the (331) cubic NiWTi2 surface (space group No. 225) (no spin) was studied in r2SCAN, where its surface energy per unit area equals 2.67 J m⁻².
Within HSE06, Cs2WO4 (space group Fmm2) is found to have a calculated E_g^dir of 6.43 eV.
The (100) surface of Gd2TiO5 (space group P21/c) was studied in band alignment (HSE06, as a correction to r²SCAN) (remark: about 0.8 eV less on a face of like energy), where its barrier height for electron injection from GaAs (HSE06) equals 2.34 eV.
Within r2SCAN, orthorhombic CuYOBr2 (space group No. 67) is found to have a magnetic moment of 0.00 μB/atom.
Within a learned potential, on a structure that the potential relaxed and DFT didn't, Ta5W4S2 (space group I4/mmm) is found to have a V_MLIP (MLIP-relaxed geometry, not DFT-relaxed) of 16.55 Å³ per atom, a MLFF formation energy E_form of the MLFF-optimised structure without DFT re-optimisation of -0.370 eV per atom and a ΔE_MLIP vs. competing phases (MLIP-relaxed, not DFT-relaxed) of 94 meV/atom.
Within r2SCAN, cubic Sc3TlO6 (space group No. 206) is found to have a K_0 of 171 GPa.
the (0001) rhombohedral PtRu surface (space group No. 166) (sites: 2) was studied in the study of adsorption in the RPA (on RPBE's orbitals and structures), where its energy of on-top H relative to its most favourable other adsorption site in the random phase approximation equals 0.09 eV and its RPA site-preference energy of CO (top minus best other site) equals -0.21 eV.
Within r2SCAN, hexagonal Ni13Er3B2 (space group No. 191) is found to have a V/N of 12.3 Å³ per atom.
Within r2SCAN, Ti7SnO16 (space group P21/m) is found to have a K_0 of 195 GPa.
Within HSE06, tetragonal GaTaBa2As4 (space group No. 82) is found to have a calculated E_g^dir of 0.97 eV, a calculated E_g (with SOC) of 0.61 eV, a mass density of 5.69 g/cm³ and an energy relative to the most stable decomposition products of 220 meV/atom.
Within HSE06, monoclinic Cu2BiSbS4 (space group No. 11) is found to have a calculated E_g^dir of 1.62 eV.
Within r2SCAN, the (100) triclinic Ti15Zn17N32 surface (space group No. 1) is found to have a surface energy per unit area of 1.50 J m⁻².
cubic GaCoMo (space group No. 216) was studied in r2SCAN, where its heat of formation equals -0.08 eV per atom.
The (10-10) surface of In3GaN4 (space group P63mc) was studied in r²SCAN+rVV10, where its surface energy per unit area equals 1.68 J m⁻².
Within r2SCAN, tetragonal WTaCsO6 (space group No. 91) is found to have a heat of formation of -2.73 eV per atom.
trigonal YHoLi2Te4 (space group No. 164) was studied in r²SCAN+rVV10 (remark: 4f moments left out), where its magnetic moment equals 0.00 μB/atom.